Computed values

## the gas-phase addition WO2Cl2 + BCl3 → WO(BCl2O)Cl3
CCSD(T)//ωB97X-D3(BJ) results
remark: not checked against measurements
enthalpy of reaction at 298 K: -76.8 kJ/mol

## gas-phase reaction e + Mg(OAc) → Mg⁺ + OAc + 2e
B2GP-PLYP-D3(BJ)//ωB97X-D3(BJ) results
remark: not checked against measurements
minimum energy thermochemically required for the reaction at 0 K: 11.18 eV

## cubic Y2O3 [Ia-3], Zr on Y's site, in its lowest form at each charge
HSE results
remark: not checked against measurements
relaxation volume in charge state +1 with the Fermi level at the valence band maximum: -7.3 Å3
V_rel (q = +1, EF = CBM): -2.7 Å3
lower bound over defect orientations of the formation energy change per unit tensile biaxial strain in the (001) plane, charge +1, Fermi level at VBM: 66 meV/%
largest (most positive) strain derivative of the formation energy among defect orientations, (001) biaxial tension, charge state +1, Fermi level at the valence band maximum: 72 meV/%
dE_f/dε for uniaxial stress ∥ [110] (ε > 0 in tension, q = +1, EF = E_VBM, min. over orientations): 13 meV/%
upper limit over orientations of the formation energy vs. tensile strain slope, uniaxial stress along [110], charge +1, Fermi energy at the valence band edge: 40 meV/%

## clean (110) surface of molybdenum, reaction [C4H9S]* + AlEt3 → Et* + [C4H9S]AlEt2 (AlEt3 = triethylaluminium) at a full inhibitor layer of butanethiol (bound by BuSH → C4H9S* + ½ H2; 5.9 per nm²), less one molecule per cell,, surface cell area 1.54 nm², p = 10 Pa
transition-state theory on rev-vdW-DF2//r²SCAN+rVV10 results
remark: not checked against measurements; a higher saddle may lie on the way; from a constrained structure, not a true saddle; the top may be a constrained point on the way into the layer; with estimated vibrations
log10[k(250 °C)/s⁻¹] for the adsorbed precursor state reacting: -9.5

## alpha-quartz silicon(IV) oxide, iridium on the silicon site (Ir_Si), μ_tot(q = -2) = 1 μB, μ_tot(q = -3) = 2 μB, q = -2 in a metastable atomic configuration
DD-r²SCAN results
remark: a lower electronic state was found; the spin is unsure; an unsure charge correction; such values missed their lab check
reorganisation energy λ for q = -2, starting at the q = -3 equilibrium geometry: 1.37 eV
Huang–Rhys factor for lattice relaxation after the charge-state change -3 → -2, evaluated in charge state -2: 48
ħΩ (charge -2, -2/-3 configuration coordinate): 23 meV
reorganisation energy λ for q = -3, starting at the q = -2 equilibrium geometry: 1.67 eV
Huang–Rhys factor for lattice relaxation after the charge-state change -2 → -3, evaluated in charge state -3: 49
ħΩ (charge -3, -2/-3 configuration coordinate): 29 meV

## the reaction W(C6H6)2* + O* → W(cyclo[CCHCHCHCHCH])(C6H6)* + OH* on W(110)
RPBE//rev-vdW-DF2 results
activation barrier from reactants adsorbed at infinite separation: 1.38 eV

## monoclinic hafnium(IV) oxide, cobalt on the hafnium site (Co_Hf), charge +1, spin 1, about C1 symmetry, nucleus: Hf with 7 O at 2.03 to 2.37 Å, 4.1 Å from the atom with the most spin
PBEsol on HSE06 geometries results
remark: hardly checked against measurements for such a metal; a lower, rearranged state exists; the ground state is unsure; another electronic state than HSE06's; the isotropic part lacks core polarization
isotropic component of the ¹⁷⁷Hf hyperfine tensor: -3.69 MHz
¹⁷⁷Hf anisotropic hyperfine parameter b (A∥ = a + 2b): 0.19 MHz

## diamond-cubic germanium [Fd-3m], manganese interstitial (Mn_i)
DD-RSH-CAM results
remark: an unsure finite-size correction; a lower state may be missing; spin-orbit coupling matters here, and is left out; a less sure level; may be too deep; less sure for a partly filled d or f shell; this method missed its lab check
(+/2+) level relative to the valence band maximum: 0.67 eV
(+/2+) level's depth below the conduction band minimum: 0.04 eV